DFT results

* LaRhSb2 in C2/m, monoclinic: HSE density of states within about 0.4 eV of the Fermi energy 0.598 states/eV per atom
* NbNiSn in P6_3/mmc, hexagonal: GGA-PBEsol density of states within about 0.4 eV of the Fermi energy 0.863 states/eV per atom